{"formula": "SbNS2Cl6", "sg": "Immm", "xc": "r²SCAN+rVV10", "density [g/cm³]": 2.72, "energy above competing phases [meV/atom]": 72, "cohesive energy [eV/atom]": 2.70}